a-Al2O3 (7.2 OH/nm²), reaction Mo(CO)6 → Mo(CO)5* + CO at a full inhibitor layer of methanesulfonic acid (bound by MeSO3H + OH* → CH3SO3* + H2O; 3.6 per nm²), 1.11 nm² surface unit cell | optB88-vdW//r2SCAN+rVV10 (remark: not checked against measurements; an unconfirmed saddle; one patch of a glass that a learned potential made; the slab has a lower form) | saddle-point energy relative to the isolated reactants: 2.11 eV | ETS − EIS, with the adsorbed state as initial state (IS): 2.77 eV
wurtzite GaN in P63mc, Li on Ga's site next to interstitial F, in its lowest form at each charge | r2SCAN meta-GGA (remark: not checked against measurements) | ΔV_rel (q = -2, EF = EV): 10.1 Å3 | Ω_rel for q = -2 with EF at the conduction-band minimum: -1.3 Å3 | strain derivative of the defect formation energy, dE_f/dε, for biaxial tension in the (001) plane, q = -2, EF at the VBM: -93 meV/% | lowest slope of formation energy vs. tensile strain among defect orientations, uniaxial stress along [100], charge -2, Fermi level at the valence band maximum: -45 meV/% | max. dE_f/dε over orientations (uniaxial stress ∥ [100], tensile ε > 0, q = -2, EF = E_VBM): -25 meV/%
HfO2/SiO2 on Si0.5Ge0.5(001) strained to Si, Ge atom (bonded to 3 Si at 2.34 to 2.35 Å and 1 Ge at 2.39 Å; 2.0 Å into the Si0.5Ge0.5 from the Si0.5Ge0.5/SiO2 interface at the channel's upper face) in a stack | r2SCAN ΔSCF on HSE06 geometries (remark: atoms' shifts narrowly missed their lab check; one small model of the interface; the alloy is an ordered stand-in) | Ge 2p core-electron binding energy shift (ΔCEBE), with the Si0.5Ge0.5 interior average set to zero: -0.24 eV
gaseous IrMeCl2, name: dichloro(methyl)iridium | ωB97X-D3(BJ) | Hirshfeld partial charge on iridium: 0.26 e | Hirshfeld fragment charge of the CH3 ligand: 0.01 e | Hirshfeld charge per Cl atom: -0.14 e | integrated spin density on the Ir atom (Hirshfeld partitioning): 1.49 | Hirshfeld spin population on CH₃: 0.02 | Hirshfeld spin population per Cl atom: 0.25
decomposition of surface-bound CH3C(C)CH3 to surface-bound CH3C(C)CH2 and hydrogen adatom on Ir(111) | harmonic transition-state theory on optB88-vdW//rev-vdW-DF2 (remark: the same calculation in rev-vdW-DF2 missed its lab check on barriers) | 200 °C forward rate constant, log10(k/s⁻¹): 4.7 | 300 °C forward rate constant, log10(k/s⁻¹): 6.1 | 400 °C forward rate constant, log10(k/s⁻¹): 7.1 | log10(k_rev/s⁻¹) at 300 °C, per site at unit coverages: 6.0
the gas-phase dissociation Co(acac)2 → Co(acac) + acac, acac: acetylacetonato | B2GP-PLYP-D3(BJ)//ωB97X-D3(BJ) (remark: not checked against measurements; spin-contaminated; an electronic state is unsure) | bond dissociation energy at 0 K: 5.14 eV
homogeneous gas reaction TaBr5 + SiCl2 → Ta(SiBrCl2)Br4 (bond insertion) | r2SCAN-D4//ωB97X-D3(BJ) (remark: the same calculation in ωB97M-V missed its lab check on transition metals' reaction enthalpies; the bond is only partly broken in the product) | ΔH_rxn at 298 K: -123.7 kJ/mol
surface dissociation step TiI4* + * → TiI3* + I* on Si/Ti-terminated Ti5Si3(0001) | rev-vdW-DF2 (remark: the program warned about an electronic state; the barrier may be far too high, as the path may not begin at the reactant's lowest pose; it probably has a faster way to split) | Ti-I bond length in the transition state (breaking bond): 3.14 Å | TS imaginary mode frequency with a frozen slab (absolute value): 46 cm-1 | net QTAIM charge on the adsorbate in the transition state: -0.58 e | E_ZPE(TS) − E_ZPE(IS): -0.01 eV